Within transition-state theory on rev-vdW-DF2//r²SCAN+rVV10, the reaction N-H* + Cu(dmap)2 → N-Cu(dmap)* + Hdmap (Cu(dmap)2 = bis(1-dimethylamino-2-propoxo)copper) on amorphous Si$_{3}$N$_{4}$ with surface densities of 4.3 NH$_{2}$ and 4.3 NH per nm² (2.33 nm² cell, gas at 10 Pa) (remark: this method missed its lab check on sticking probabilities; its edge-sharing tetrahedra may be unusually reactive; one patch of a glass that a learned potential made; the slab has a lower form) is found to have an Arrhenius E$_{a}$ of the reaction from the adsorbed state at 250 °C of 0.70 eV, a log10(k/s⁻¹) from the adsorbed state at 250 °C of 4.9, a decadic logarithm of the reverse reaction rate constant, k in s⁻¹, at 250 °C of 11.0 and a log10 of the reactive sticking coefficient at 250 °C of -3.5.
The reaction [C6H6N]* + HfI4 → I* + [C6H6N]HfI3* at a full inhibitor layer of aniline (bound by aniline → C6H6N* + ½ H2; 2.7 per nm²) on bare W(110) (1.48 nm² cell, gas at 10 Pa) was studied in transition-state theory on optB88-vdW//r²SCAN+rVV10 (remark: not checked against measurements; from a constrained structure, not a true saddle; the top may be a constrained point on the way into the layer; with estimated vibrations), where its Arrhenius E$_{a}$ of the reaction from the adsorbed state at 250 °C equals 0.26 eV, its log10(k/s⁻¹) from the adsorbed state at 250 °C equals 10.6, its decadic logarithm of the reverse reaction rate constant, k in s⁻¹, at 250 °C equals 7.1 and its lg(r$_{f}$ / s⁻¹) per site, reverse reaction excluded, T = 250 °C equals 3.9.
The reaction Ru(EtCp)2 → C14H17Ru* + H* (by C-H scission; Ru(EtCp)2 = bis(ethylcyclopentadienyl)ruthenium) at a full inhibitor layer of isopropanol (bound by iPrOH → C3H7O* + ½ H2; 3.4 per nm²) on clean Cu(111) surface (1.48 nm² cell, gas at 10 Pa) was studied in transition-state theory on optB88-vdW//r²SCAN+rVV10 (remark: not checked against measurements; the inhibitors move aside, over an unknown barrier; with estimated vibrations), where its Arrhenius E$_{a}$ of the reaction from the adsorbed state at 250 °C equals 1.93 eV, its log10(k/s⁻¹) from the adsorbed state at 250 °C equals -4.7, its decadic logarithm of the reverse reaction rate constant, k in s⁻¹, at 250 °C equals 7.2 and its log10 of the reactive sticking coefficient at 250 °C equals -16.4.
The reaction Hf(MeCp)2Me2 → Hf(MeCp)2Me* + Me* (Hf(MeCp)2Me2 = dimethylbis(methylcyclopentadienyl)hafnium) on bare C54-TiSi2(001) (1.57 nm² cell, gas at 10 Pa) was studied in transition-state theory on r²SCAN+rVV10 (remark: this method missed its lab check on sticking probabilities; includes a rearrangement of the surface; the saddle may be that of another motion; the slab has a lower form), where its Arrhenius E$_{a}$ of the reaction from the adsorbed state at 250 °C equals 0.54 eV, its base-10 logarithm of the Arrhenius A factor for reaction from the adsorbed precursor state in s⁻¹ at 250 °C equals 11.1, its log10(k/s⁻¹) from the adsorbed state at 250 °C equals 5.9 and its lg(r$_{f}$ / s⁻¹) per site, reverse reaction excluded, T = 250 °C equals 4.1.
Within transition-state theory on r²SCAN+rVV10, the reaction MoCl5 → MoCl4* + Cl* at a full inhibitor layer of (dimethylamino)trimethylsilane (bound by SiMe3(NMe2) → SiC3H9* + C2H6N*; 1.1 per nm²), less one molecule per cell, on (2×2)-O/Ru(0001) with 1/4 ML of O at hcp sites (1.76 nm² cell, gas at 10 Pa) (remark: not checked against measurements; an unconfirmed saddle; other bonds change too; with estimated vibrations) is found to have an Arrhenius E$_{a}$ of the reaction from the adsorbed state at 400 °C of 0.49 eV, a base-10 logarithm of the Arrhenius A factor for reaction from the adsorbed precursor state in s⁻¹ at 400 °C of 13.2, a log10(k/s⁻¹) from the adsorbed state at 400 °C of 9.6, a decadic logarithm of the reverse reaction rate constant, k in s⁻¹, at 400 °C of 6.4 and a lg(r$_{f}$ / s⁻¹) per site, reverse reaction excluded, T = 400 °C of 4.1.
The reaction O-H* + GaMe3 → O-GaMe2* + CH4 (GaMe3 = trimethylgallium) at a full inhibitor layer of butanethiol (bound by BuSH + OH* → C4H9S* + H2O; 3.3 per nm²) on amorphous HfO2 with 6.7 OH per nm² (1.19 nm² cell, gas at 10 Pa) was studied in transition-state theory on rev-vdW-DF2//r²SCAN+rVV10 (remark: not checked against measurements; one patch of a glass that a learned potential made; with estimated vibrations), where its Arrhenius E$_{a}$ of the reaction from the adsorbed state at 250 °C equals 1.17 eV, its log10(k/s⁻¹) from the adsorbed state at 250 °C equals 1.8, its decadic logarithm of the reverse reaction rate constant, k in s⁻¹, at 250 °C equals -0.7, its k$_{B}$ T² d ln k$_{des}$/dT for the gaseous product at 250 °C equals 0.09 eV, its lg(k$_{des}$/s⁻¹) for gaseous product desorption, T = 250 °C equals 11.7 and its log10 of the reactive sticking coefficient at 250 °C equals -10.3.
The reaction [C7H5O2]* + MoO2Cl2 → Cl* + [C7H5O2]MoO2Cl at a full inhibitor layer of benzoic acid (bound by PhCOOH + OH* → C7H5O2* + H2O; 3.4 per nm²) on amorphous SiO2 with 4.1 OH per nm² (1.45 nm² cell, gas at 10 Pa) was studied in transition-state theory on HSE06-D3(BJ)//r²SCAN+rVV10 (remark: not checked against measurements; a higher saddle may lie on the way; from a constrained structure, not a true saddle; one patch of a glass that a learned potential made; the slab has a lower form; with estimated vibrations), where its Arrhenius E$_{a}$ of the reaction from the adsorbed state at 400 °C equals 1.64 eV.
The reaction MoO2Cl2 → MoOCl2* + O* at a full inhibitor layer of aniline (bound by aniline → C6H6N* + ½ H2; 3.9 per nm²) on (2×1)-O/Mo(110) with 1/2 ML of O at 3-fold sites (1.82 nm² cell, gas at 10 Pa) was studied in transition-state theory on r²SCAN+rVV10 (remark: not checked against measurements; from a constrained structure, not a true saddle; the top may be a constrained point on the way into the layer; with estimated vibrations), where its Arrhenius E$_{a}$ of the reaction from the adsorbed state at 400 °C equals 1.07 eV, its base-10 logarithm of the Arrhenius A factor for reaction from the adsorbed precursor state in s⁻¹ at 400 °C equals 11.0, its log10(k/s⁻¹) from the adsorbed state at 400 °C equals 3.0, its decadic logarithm of the reverse reaction rate constant, k in s⁻¹, at 400 °C equals 4.6 and its lg(r$_{f}$ / s⁻¹) per site, reverse reaction excluded, T = 400 °C equals -6.1.
Within transition-state theory on optB88-vdW//r²SCAN+rVV10, the reaction O-H* + Ru(acac)2(CO)2 → O-Ru(acac)(CO)2* + Hacac (Ru(acac)2(CO)2 = bis(acetylacetonato)dicarbonylruthenium) on TiN(111) with a full monolayer of O at the next-layer N lattice sites and 1/3 ML H bonded to O (1.62 nm² cell, gas at 10 Pa) (remark: r2SCAN+rVV10 missed its lab check on sticking probabilities; from a constrained structure, not a true saddle; its electronic state is in doubt; with estimated vibrations) is found to have an Arrhenius E$_{a}$ of the reaction from the adsorbed state at 250 °C of 0.84 eV, a log10(k/s⁻¹) from the adsorbed state at 250 °C of 3.0 and a log10 of the reactive sticking coefficient at 250 °C of -7.4.
The reaction C2H3O2* + H2 → AcOH + H* at a full inhibitor layer of acetic acid (bound by AcOH + OH* → C2H3O2* + H2O; 4.1 per nm²) on amorphous MoO$_{3}$, OH coverage 4.1 nm⁻² (native MoOx model) (1.46 nm² cell, gas at 10 Pa) was studied in transition-state theory on rev-vdW-DF2//r²SCAN+rVV10 (remark: r2SCAN+rVV10 missed its lab check on layers' densities and losses; an upper limit; from a constrained structure, not a true saddle; one patch of a glass that a learned potential made; the reference surface relaxed to a lower form; with estimated vibrations), where its Arrhenius E$_{a}$ of the reaction from the adsorbed state at 250 °C equals 1.49 eV, its log10(k/s⁻¹) from the adsorbed state at 250 °C equals -2.7 and its log10 of the reactive sticking coefficient at 250 °C equals -15.6.
The reaction Ru(cymene)(chd) → C16H21Ru* + H* (by C-H scission; Ru(cymene)(chd) = (1,3-cyclohexadiene)(p-cymene)ruthenium) on clean Pt(111) surface (1.07 nm² cell, gas at 10 Pa) was studied in transition-state theory on optB88-vdW//r²SCAN+rVV10 (remark: r2SCAN+rVV10 missed its lab check on sticking probabilities; a higher saddle may lie on the way; crowded by its periodic images; its electronic state is in doubt; the adsorbed molecule has a nearly broken bond), where its Arrhenius E$_{a}$ of the reaction from the adsorbed state at 250 °C equals 1.00 eV and its log10(k/s⁻¹) from the adsorbed state at 250 °C equals 3.0.
The reaction O-H* + Ru(tmm)(CO)3 → O-Ru(CO)3(tmm·H)* (Ru(tmm)(CO)3 = tricarbonyl(trimethylenemethane)ruthenium) at a full inhibitor layer of butylphosphonic acid (bound by BuPO3H2 → PC4H10O3* + H*; 2.8 per nm²) on wurtzite-type CoO(0001) surface with a bridging OH coverage of 5.7 nm⁻² (model of the native oxide of Co) (1.40 nm² cell, gas at 10 Pa) was studied in transition-state theory on optB88-vdW//r²SCAN+rVV10 (remark: not checked against measurements; a higher saddle may lie on the way; a surface atom is drawn up, over an unknown barrier; an unconfirmed saddle; other bonds change too; the true top may be higher; this method nearly closes the oxide's gap; with estimated vibrations), where its Arrhenius E$_{a}$ of the reaction from the adsorbed state at 250 °C equals 0.68 eV, its log10(k/s⁻¹) from the adsorbed state at 250 °C equals 6.4 and its lg(r$_{f}$ / s⁻¹) per site, reverse reaction excluded, T = 250 °C equals 0.2.
Within transition-state theory on r²SCAN+rVV10, the reaction Mo(cht)(CO)3 → C10H7MoO3* + H* (by C-H scission; Mo(cht)(CO)3 = tricarbonyl(cycloheptatriene)molybdenum) on clean Co(0001) surface (0.84 nm² cell, gas at 10 Pa) (remark: this method missed its lab check on sticking probabilities; a higher saddle may lie on the way; a lower path may exist; crowded by its periodic images; other bonds change too; with estimated vibrations) is found to have an Arrhenius E$_{a}$ of the reaction from the adsorbed state at 250 °C of 1.00 eV, a base-10 logarithm of the Arrhenius A factor for reaction from the adsorbed precursor state in s⁻¹ at 250 °C of 13.1, a log10(k/s⁻¹) from the adsorbed state at 250 °C of 3.4, a decadic logarithm of the reverse reaction rate constant, k in s⁻¹, at 250 °C of 6.4 and a log10 of the reactive sticking coefficient at 250 °C of 0.0.
Within transition-state theory on HSE06-D3(BJ)//r²SCAN+rVV10, the reaction O-H* + MoO2Cl2 → O-MoO2Cl* + HCl at a full inhibitor layer of (dimethylamino)dimethyl(octyl)silane (bound by SiMe2(nOct)(NMe2) + H* → SiC10H23* + C2H7N; 2.7 per nm²) on non-crystalline Al$_{2}$O$_{3}$ with 7.2 surface OH groups per square nanometer (1.11 nm² cell, gas at 10 Pa) (remark: not checked against measurements; an unconfirmed saddle; one patch of a glass that a learned potential made; the slab has a lower form; with estimated vibrations) is found to have an Arrhenius E$_{a}$ of the reaction from the adsorbed state at 400 °C of 1.25 eV, a log10(k/s⁻¹) from the adsorbed state at 400 °C of 1.4 and a log10 of the reactive sticking coefficient at 400 °C of -10.4.